| Compound | Space group | System | Functional | Result |
|---|---|---|---|---|
| Ag3Sn | P6_3/mmc, No. 194 | +1.6% biaxial strain parallel to (10-10) | DFT (r2SCAN) | E_strain 2.824 meV/atom; average of the two in-plane principal stresses (tension taken as positive) 1.523 GPa |
| Nb2MoO8 | C2/m | on the lattice of V2MoO8 | DFT (r2SCAN) | mean NN distance 1.827 Å; mean distance between the niobium site and the 5 closest atoms 1.904 Å |